Calculated properties

## monoclinic Y2Ni2CSi2 in No. 12, at 1.5 GPa
GGA-PBEsol results
D(E) averaged from about 0.2 eV below to about 0.2 eV above EF: 0.689 states/eV per atom

## trigonal Cd5HgSe4Te2 in No. 156, +1.5% uniaxial strain along [11-20]
rev-vdW-DF2 results
volume: 32.2 Å3/atom